4H-silicon carbide (space group P6₃mc, #186), Sc_{Si}-N_{C} by r2SCAN meta-GGA => E_bind (> 0 is attractive) for N_{C}• + Sc_{Si}′ -> (N_{C}–Sc_{Si})× 1.44 eV
anatase titanium dioxide (space group I4₁/amd, #141), V_{O}-Mg_{Ti} by HSE06 hybrid DFT (remark: Mg_Ti–v_O(+2) is lower with its parts further apart; the host may rearrange around Mg_Ti–v_O(+2)) => E_bind (> 0 is attractive) for Mg_{Ti}× + V_{O}•• -> (Mg_{Ti}–V_{O})•• 0.19 eV
monoclinic hafnium oxide (space group P2₁/c, #14), S_{O}-Ba_{Hf} by HSE06 hybrid DFT => E_bind (> 0 is attractive) for Ba_{Hf}′′ + S_{O}•• -> (Ba_{Hf}–S_{O})× 2.12 eV, E_bind (> 0 is attractive) for Ba_{Hf}′′ + S_{O}× -> (Ba_{Hf}–S_{O})′′ 0.66 eV
wurtzite ZnO (space group P63mc), vacancy of O next to a vacancy of O by HSE06 hybrid DFT (remark: v_O–v_O(+4) may not be converged) => E_bind (> 0 is attractive) for EF at the VBM -1.50 eV
m-zirconia, Fᵢ-Fᵢ by HSE06 hybrid DFT (remark: the host may rearrange around F_i–F_i(0); the host may rearrange around F_i(0); F_i can rearrange into a lower defect) => E_bind (> 0 is attractive) for Fᵢ× + Fᵢ× -> (Fᵢ–Fᵢ)× 1.72 eV
IGZO (space group P2/m, #10), V_{Ga}-Zn_{Ga}, ordered arrangement of the alloy atoms by r2SCAN meta-GGA (remark: Zn_Ga–v_Ga(+1) can rearrange into a lower defect; the host may rearrange around Zn_Ga–v_Ga(+1); the host may rearrange around v_Ga(0); v_Ga can rearrange into a lower defect) => E_bind (> 0 is attractive) for Zn_{Ga}• + V_{Ga}× -> (Zn_{Ga}–V_{Ga})• 1.03 eV
wurtzite GaN (space group P63mc), Be on Ga's site next to P on N's site by HSE06 hybrid DFT (remark: Be_Ga–P_N(+5) can rearrange into a lower defect; Be_Ga–P_N(+5) has rearranged away from the named sites; Be_Ga–P_N(+5) may not be converged; Be_Ga–P_N can rearrange into a lower defect) => E_bind (> 0 is attractive) for EF at the VBM 3.32 eV
magnesium oxide, Sc_{Mg}-Ga_{Mg} by HSE06 hybrid DFT => E_bind (> 0 is attractive) for Ga_{Mg}• + Sc_{Mg}• -> (Ga_{Mg}–Sc_{Mg})•• -0.48 eV, E_bind (> 0 is attractive) for Ga_{Mg}′ + Sc_{Mg}• -> (Ga_{Mg}–Sc_{Mg})× 0.62 eV, E_bind (> 0 is attractive) for Ga_{Mg}′ + Sc_{Mg}× -> (Ga_{Mg}–Sc_{Mg})′ 0.46 eV
theta-Al2O3 (space group C2/m), F on O's site next to interstitial H by HSE06 hybrid DFT => E_bind (> 0 is attractive) for EF at the VBM -0.47 eV, E_bind (> 0 is attractive) for EF at midgap -0.47 eV, E_bind (> 0 is attractive) for EF at the CBM 0.03 eV, E_bind (> 0 is attractive) for neutral pair from neutral constituents 4.01 eV
cubic indium oxide, Zr_{In}-C_{O} by HSE06 hybrid DFT (remark: the host may rearrange around C_O–Zr_In(+5); C_O–Zr_In(+5) may not be converged; C_O(+6) may not be converged) => E_bind (> 0 is attractive) for EF at midgap -1.76 eV
zircon (ZrSiO₄), V_{O}-Y_{Zr} by PBE0 => E_bind (> 0 is attractive) for Y_{Zr}′ + V_{O}•• -> (Y_{Zr}–V_{O})• 0.86 eV, E_bind (> 0 is attractive) for Y_{Zr}′ + V_{O}× -> (Y_{Zr}–V_{O})′ 0.26 eV
hexagonal La2O3 (space group P-3m1), Ge on La's site next to interstitial H by HSE06 hybrid DFT (remark: the host may rearrange around Ge_La–H_i(-2)) => E_bind (> 0 is attractive) for Ge_{La}′ + Hᵢ′ -> (Ge_{La}–Hᵢ)′′ 0.23 eV